Calculated properties

alpha-Al2O3 (R-3c), Sb on Al's site, net spin 1 μB at charge +1 and 0 μB at charge 0 / DD-r²SCAN (remark: one charge is never the lowest (negative U); such values missed their lab check) / emission FWHM at 0 K for electron capture in charge state +1 0.80 eV / emission bandwidth at 0 K for hole capture by a center of charge 0 0.72 eV